Computed values

| Crystal | Symmetry | System | Method | Remark | Result |
|---|---|---|---|---|---|
| substitutional N on the O site in amorphous In-Ga-O (In:Ga = 2:1) | - | charge 0, with N bonded to Ga at 1.87 Å, In at 2.15 Å, In at 2.15 Å | r2SCAN | a learned potential made the glass | AIM charge q(N) of that atom -1.16 e |
| zinc-blende GeSi | F4̄3m | vanadium on the silicon site, ordered model, charge -1, 2 unpaired electrons, no free-carrier scattering, 1e20 defects/cm³ | r2SCAN + T-matrix and Boltzmann transport | this method missed its lab check on dopants that give free carriers; leaves out scattering by the defect's spin or reorientation; the real, disordered material conducts heat much less well | κ_lat at 300 K with the defects modeled as pure mass disorder 113 W/m·K; κL (300 K, defect IFC perturbation only) 53.5 W/m·K |
| (101) face of alpha-cristobalite SiO₂ carrying 4.9 hydroxyls per square nanometre as single silanols | - | Si atom (in C2H6NSi; bonded to H, N and C, and to O of the surface) of the adsorbed product of the step O-SiH(NMe2)2* → O-SiH(NMeCH2)* + HNMe2 (earlier: SiH(NMe2)3 binds at O-H and loses NMe2 as HNMe2), coverage 0.61 per nm² | HSE06 ΔSCF on r2SCAN+rVV10 geometries | not checked against measurements; the product may have lower forms | core-level Si 2p3/2 binding-energy shift (relative to Si bonded to H and 3 N in gaseous SiH(NMe2)3) 1.40 eV |
| diamond cubic silicon | Fd3̄m | vanadium in an interstitial position, charge +2, spin 3/2, about Td symmetry, nucleus: Si with 4 Si at 2.34 to 2.35 Å, 4.82 Å from the atom with the most spin, mean of 4 alike | HSE06 | - | net unpaired spin inside the atomic Voronoi polyhedron 0.016 electrons; local s-channel spin population (PAW-sphere projection) 0.002 electrons; site-projected net spin of p character (PAW sphere) 0.005 electrons; d-projected spin magnetization within the atom's PAW sphere 0.001 electrons |
| isolated Re atom on substrate-free 1T-SnS₂ single layer with a cross-layer S vacancy pair on nearest-neighbour top and bottom sites | - | - | r2SCAN+rVV10 | this method missed its lab check; the top is a crossing of two electronic states; a second code binds it more weakly | ΔETS for atom permeation, referenced to the gas-phase atom -4.38 eV |
| HCOOH on the bare p(2×2)-reconstructed Ge(100) surface with buckled dimers | - | coverage 0.78 per nm², intact | ωB97M-V//r2SCAN+rVV10 | the same calculation in r2SCAN+rVV10 missed its lab check | adsorption energy E_ads (negative = exothermic) -0.91 eV |
| Ca-Ta co-doped wurtzite AlN with 4.17% Ca and 2.08% Ta on the cation sites | - | stress-free, one quasi-random Al45Ca2TaN48 cell, single domain | LDA | not checked against measurements | elastic stiffness C11 363 GPa; elastic stiffness C12 142 GPa; elastic stiffness C13 119 GPa; elastic stiffness C33 325 GPa; elastic stiffness C44 106 GPa |
| CH₃CH(CH₃)NCH₂* → CH₃CH(CH₃)NCH* + H* on Al/Co-terminated CoAl(110) | - | - | harmonic transition-state theory on optB88-vdW//rev-vdW-DF2 | the same calculation in rev-vdW-DF2 missed its lab check on barriers | log10 of the reverse rate coefficient in s⁻¹ per surface site at 300 °C, for unit coverages of the reacting species 6.9; log10 of the reactive sticking coefficient at 300 °C 0.0 |